Calculated properties

crystal  system  method  remark  result
atomic C on CO-precovered Rh(111) (6.0 CO/nm²)  lateral cell area: 1.01 nm²  r2SCAN+rVV10//rev-vdW-DF2  the same calculation in rev-vdW-DF2 missed its lab check on clean surfaces; the slab's lower magnetic state isn't used  formation energy with CH4(g) and H2(g) as reference states 1.70 eV; adsorption energy difference from the bare surface (positive if weaker) 0.30 eV
adsorbed atomic H on Si-terminated, (112)-oriented tetragonal MoSi2 predosed with N to a coverage of 9.7 × 10¹⁴ atoms/cm²  lateral cell area: 1.24 nm²  rev-vdW-DF2  this method missed its lab check on clean surfaces; the surface itself rearranges; the layer rearranges into a lower form than its reference; may include a further rebuilding of the surface  formation energy w.r.t. H2 gas -0.68 eV; adsorption energy difference from the bare surface (positive if weaker) -0.16 eV